DFT results

According to mBJ, PbSi4C5 in I-4m2 (remark: doubtful) has a hole effective mass (harmonic mean over directions) of 0.813 m₀.

At the rev-vdW-DF2 level, K2CdGeTe4 in I-4 shows a hole effective mass (harmonic mean over directions) of 0.452 m₀.

According to DFT (LDA), AlGe2Sb in I-42d has a hole effective mass (harmonic mean over directions) of 0.073 m₀.

At the DFT (LDA) level, Ca2CdSeO6 in R-3 (remark: doubtful) shows a hole effective mass (harmonic mean over directions) of 2.386 m₀.

At the DFT (LDA) level, LiLuPdSn in F-43m shows a hole effective mass (harmonic mean over directions) of 0.246 m₀, a Voigt–Reuss–Hill shear modulus of 58.40 GPa, a polycrystalline Young's modulus (Hill) of 148.2 GPa, a C11 of 153.1 GPa and a C12 of 83.35 GPa.

According to DFT (r2SCAN), K3AuO2 in Ibam (remark: doubtful) has a hole effective mass (harmonic mean over directions) of 6.795 m₀.

At the DFT (PBEsol) level, TiSiO4 in I41md shows a hole effective mass (harmonic mean over directions) of 1.547 m₀ and a highest Γ-point phonon frequency of the simulation cell of 872.4 cm^-1.

At the DFT (PBEsol) level, Au3TaSe2Te2 in Cmm2 shows a hole effective mass (harmonic mean over directions) of 0.297 m₀, a Voigt–Reuss–Hill shear modulus of 17.85 GPa, a polycrystalline Young's modulus (Hill) of 45.48 GPa, a VRH Poisson's ratio of 0.274 and a polycrystalline longitudinal sound velocity of 2.570 km s⁻¹.

According to MS-PBEl, KGaPo2 in I4/mcm has a hole effective mass (harmonic mean over directions) of 0.509 m₀.

At the rev-vdW-DF2 level, Na2YBiO4 in P2/m shows a hole effective mass (harmonic mean over directions) of 1.045 m₀.

At the r²SCAN+D4 level, RbNaAuAs in Ama2 shows a hole effective mass (harmonic mean over directions) of 0.798 m₀.

According to DFT (LDA), LaGaOS2 in Pca21 has a hole effective mass (harmonic mean over directions) of 0.630 m₀.